With r²SCAN, we obtain for Be solute at the Σ9(114)[11̄0] STGB in bcc Mo (one solute per 0.84 nm² of boundary area) (remark: this method missed its lab check) a min E_seg vs. substitutional solute in bulk Mo (E_seg < 0: segregation favored) of -1.23 eV.